Q: What does r2SCAN with semicore states give for an O atom (bonded to 3 In and 1 Ga at 1.84 to 2.31 Å) in InGaZnO$_{4}$ quenched into the amorphous state at 270 K ps⁻¹ (quenched sample no. 4, free of defects) (remark: such values missed their lab check; a learned potential made the glass)?
A: The electric quadrupole coupling constant C_Q of the O-17 nucleus is 3.16 MHz.